First-principles data

NbCu7 (Fm-3m), -0.8% biaxial strain in the (001) plane / PBEsol / volume 12.4 Å³ per atom
LaAu2Li2 (I4/mmm), -0.8% biaxial strain in the (001) plane / HSE06 / volume 21.3 Å³ per atom
NbLuN2 (P63/mmc) / PET-OMAD-S (machine-learned potential) / volume 11.3 Å³ per atom
Mo2AgAlO8 (P-3m1) / PET-MAD-S 1.6+D3(BJ) (machine-learned potential) / volume 14.0 Å³ per atom
YAg5 (C2/m) / r2SCAN / volume 19.3 Å³ per atom
Ti4GeSSe9 (Cm) / rev-vdW-DF2 / volume 21.6 Å³ per atom
ordered Cd0.75Hg0.25S (R3m) / HSE06 / volume 25.7 Å³ per atom
ordered Sr0.5Ca0.5PdO3 (Amm2), -0.8% [010] uniaxial strain / r2SCAN / volume 11.7 Å³ per atom